Computed values

Q: What does PBE give for a (111) film of Pt3Zn (about 9 Å thick, with Li for the outermost Zn)?
A: The work function Φ is 4.9 eV.

Task: estimate the CHGNet 0.3.0 (machine-learned potential) result for the (100) surface of Pb4SnSeTe4 [Imm2] (9.1 Å film).
Answer: specific surface energy 0.1 J/m^2

Task: estimate the PBEsol result for the zinc cadmium mercury selenide Zn₂CdHgSe₄ [P-42m].
Answer: transverse elastic wave velocity in the polycrystal 1.677 km s⁻¹ and Debye temperature ΘD from the average sound velocity 192.4 K

Task: estimate the PBEsol result for HfSnO4 [Cmmm].
Answer: mean clamped-ion dielectric constant 4.522 and n∞ (orientational average) 2.127

Task: estimate the WC result for the (11-20) surface of NiRu [R-3m] (7.9 Å film).
Answer: work function Φ 4.3 eV

Q: What does HSE06@PBE give for the cesium rubidium tin chloride CsRbSnCl₆ [F-43m]?
A: The calculated Eg is 3.9 eV.

Task: estimate the PET-MAD-S 1.6 (machine-learned potential) result for a neutral interstitial F atom (Fᵢ) in TaSiC₂ [P6₃mc] (32-atom simulation cell, with respect to the elemental phases).
Answer: E_f -1.8 eV

Q: What does GLLB-SC give for SnGeSeTe [R3m]?
A: The electron band mass is 0.34 mₑ.

Task: estimate the PET-MAD-S 1.6 (machine-learned potential) result for a (0 1 0) slab of Ru₂SnSeS₂ [Pc] (12.0 Å thick).
Answer: specific surface energy 1.0 J/m^2

Task: estimate the PBEsol result for a (1 1 0) slab of cubic AlN [F-43m] (4.6 Å thick).
Answer: specific surface energy 2.5 J/m^2

Q: What does SevenNet-0 (machine-learned potential) give for Hf2ZrCN2 [I4mm]?
A: The lowest zone-center optical phonon frequency (negative if imaginary) is 92.36 cm⁻¹.

Task: estimate the PBE result for PtNiGeSi [P4mm] (remark: doubtful: it includes the strain energy of another functional's geometry).
Answer: ΔHf -0.3 eV/atom

Task: estimate the PBEsol result for a (11-20) slab of indium aluminum oxide InAlO₃ [R3c] (10.3 Å thick).
Answer: conduction band minimum below the vacuum level 4.8 eV

Task: estimate the r2SCAN result for a (010) film of CaSb2 (about 9 Å thick, with Mg for the outermost Ca).
Answer: electronic DOS in a window of about ±0.2 eV centered on the Fermi energy 0.399 states/eV per atom

Task: estimate the PBE result for a (0 1 0) slab of tungsten ruthenium oxide WRuO₄ [Cmmm] (10.2 Å thick).
Answer: electronic DOS in a window of about ±0.2 eV centered on the Fermi energy 0.430 states/eV per atom

Task: estimate the revTPSS result for a freestanding sheet of BN [P-6m2] (thickness of 4 layers) (remark: doubtful).
Answer: valence band maximum below the vacuum level 5.9 eV

Task: estimate the PBE result for a (1 0 0) slab of ScSnSe₂I [I-4m2] (9.0 Å thick).
Answer: valence band maximum below the vacuum level 5.7 eV

Q: What does r2SCAN give for a (0 1 0) slab of frohbergite (FeTe₂) (12.3 Å thick) (remark: doubtful)?
A: The work function Φ is 4.8 eV.

Q: What does PBE0@PBE give for a (1 0 0) slab of indium aluminum arsenide In₂Al₃As₅ [Imm2] (4.1 Å thick)?
A: The calculated Eg is 3.1 eV.

Q: What does PET-OMat-S (machine-learned potential) give for a (11-20) slab of β-MoB₂ [R-3m] (4.5 Å thick)?
A: The specific surface energy is 3.0 J/m^2.

Task: estimate the PBE result for Na6BiSbO8 [P2] (remark: doubtful).
Answer: harmonic mean of the directional hole effective masses 4.416 mₑ

Q: What does LDA give for a neutral interstitial F atom (Fᵢ) in W₂Mo₂Se₇Te [Cm] (24-atom simulation cell, with respect to the elemental phases) (remark: doubtful: it includes the strain energy of another functional's geometry)?
A: The E_f is -1.0 eV.

Task: estimate the PBEsol result for the (11-20) surface of Ge3C [P-6m2] (3.6 Å film).
Answer: mean nearest-neighbor separation 2.055 Å, extent of the slab's atomic coordinates along the surface normal 3.218 Å and minimum distance between any two atoms 1.390 Å

Task: estimate the r2SCAN result for neutral Al on the As site (Al_{As}) in In₂AlP₂As [P3m1] (24-atom simulation cell, with respect to the elemental phases) (remark: doubtful: it includes the strain energy of another functional's geometry).
Answer: E_f 2.2 eV